First-principles data

formula; space group; case; experiment; method; result
tetragonal BaPbHf2S6; P4/mmm; -; -; MACE-MPA-0 (machine-learned potential); cell volume per atom 24.5 Å³ per atom
Zr2SiGeO8; Pmmm; -; -; r²SCAN; calculated minimum direct band gap 2.008 eV
Pt; Fm-3m; -; C11 346.7 GPa (cubic, single crystal), C12 250.7 GPa (single crystal, 300 K), C44 76.5 GPa (fcc); GFN1-xTB (tight binding); "elastic stiffness coefficient c11 196.1 GPa; elastic stiffness coefficient c12 192.3 GPa; elastic stiffness coefficient c44 -29.84 GPa"
trigonal ordered HgS0.5Te0.5; P3m1; -; -; Stillinger-Weber (force field); cell volume per atom 29.0 Å³ per atom
trigonal CuZnO2; P3m1; -; -; revPBE; cell volume per atom 12.4 Å³ per atom
CoNi4Si10; R-3m; +1.5% uniaxial strain along [0001]; -; GFN1-xTB (tight binding); cell volume per atom 14.7 Å³ per atom
tetragonal BST50; P4mm; under biaxial strain of +1.5% in the (001) plane; -; PBEsol; "energy relative to the unstrained structure 5.276 meV/atom; mean in-plane normal stress in the tension-positive convention 4.765 GPa"
cubic MnNi2Si; Fm-3m; -; -; PBE; cell volume per atom 11.6 Å³ per atom